When ZrPdAuAl (Imm2) is calculated with r²SCAN (remark: doubtful: the cell and its end members may not have kept one structure), the energy relative to the composition-weighted average of ZrAu$_{2}$Al and ZrPd$_{2}$Al in their Fm$\bar{3}$m forms is -5.159 meV per atom.